Calculated properties

Formula	System	Theory	Remark	log10 of the equilibrium fractional coverage of the molecular (non-dissociated) precursor state at 250 °C, ignoring its reactions
amorphous SiO₂ film surface with an areal OH density of 4.1/nm²	tricarbonyl(trimethylenemethane)ruthenium adsorbed on a full inhibitor layer of 1,3-dimethylimidazol-2-ylidene (bound by IMe + H* → C5H9N2*; 0.7 per nm²), at a gas pressure of 10 Pa, in a 1.45 nm² simulation cell	transition-state theory on HSE06-D3(BJ)//r²SCAN+rVV10	not checked against measurements; one patch of a glass that a learned potential made; the slab has a lower form; with estimated vibrations	-7.4